Simulation summary

the Pd(100) surface at 325 K under an incident Pd flux of 0.003 ML/s was studied in PBE hop and exchange barriers with kinetic Monte Carlo, where its atoms swapped into the seed equals 0.0 %.
Within PBE hop and exchange barriers with kinetic Monte Carlo, Rh on Rh(100), at 600 K and 0.5 ML/s is found to have an atoms swapped into the seed of 0.0 %.